DFT results

At the DFT-PBEsol level, orthorhombic Hg2ZnSSe2 [Imm2] shows a volume of 25.2 Å³/atom.
At the hybrid DFT (HSE06) level, rhombohedral Ba2BiNbO6 [R-3] shows a volume of 15.6 Å³/atom.
At the DFT (r2SCAN) level, tetragonal Sc2Y [I4/mmm] shows a volume of 27.6 Å³/atom.
At the hybrid DFT (HSE06) level, hexagonal NbAuAl [P63/mmc] shows a volume of 16.6 Å³/atom.